Calculated properties

Within r2SCAN+rVV10, La$_4$Pt$_2$ThTe$_8$ (I-4, No. 82) is found to have an E$_f$ of -1.53 eV per atom. Within DFT-r2SCAN, Li$_2$Zn$_3$SnS$_6$ (P-42$_1$m, No. 113) is found to have a magnetic moment per atom of 0.00 Bohr magnetons per atom. Within DFT-r2SCAN, Ir$_2$TiAl (I4/mmm, No. 139) (remark: the magnetic order is undecided) is found to have a largest local moment of 0.31 μB, a μ$_{0M}$ of 0.16 T, an absolute spin polarisation at the Fermi level of 0.00 % and an energy advantage of parallel spin alignment over the best alternative arrangement of 4.1 meV per magnetic atom. Within DFT-r2SCAN, AgScZr2Te6 (P-31m) is found to have a cell volume per atom of 30.3 Å^3/atom. Within DFT-r2SCAN, MgNi (Cmcm, No. 63) is found to have a modulus of rigidity (G) of 26 GPa and an E-modulus of 70 GPa. stannite Cu$_2$HgSiTe$_4$ (I-42m, No. 121) was studied in the study of doping limits (r2SCAN+rVV10, against HSE06's band edges), where its n-type doping limit below the conduction band minimum equals 0.39 eV and its p-type doping limit above the VBM equals -0.08 eV. A (121) slab of Zr$_6$RuO (P-1, No. 2) was studied in DFT-r2SCAN, where its work function Φ equals 3.86 eV. Within r2SCAN, averaged at 300 K, over all directions, barium tin fluoride (BaSnF₆) (R3̄) is found to have a ⟨m$_h$*⟩ of 17.00 m₀. Within DFT-r2SCAN, Gd$_8$AgGa$_7$O$_{24}$ (P1, No. 1) is found to have a modulus of rigidity (G) of 76 GPa and an E-modulus of 200 GPa. CaLa3Al6Th2O18 (C2) was studied in DFT-r2SCAN, where its magnetic moment per atom equals 0.00 Bohr magnetons per atom. La$_2$IrGe$_3$ (Fmmm, No. 69) was studied in r2SCAN+rVV10, where its density equals 8.37 g/cm³, its formation energy ΔE$_{cp}$ relative to the most competing phases equals -18 meV/atom, its cohesive energy (E$_{coh}$) equals 5.64 eV per atom and its Fermi-level density of states equals 0.32 per eV per atom. Within DFT-r2SCAN, a Vac$_\text{O}$ (q = 0) center in Ag$_2$BiCuAl$_4$O$_{12}$ (Pmmm, No. 47) is found to have a ΔM$_{tot}$ per vacancy of 2 μB.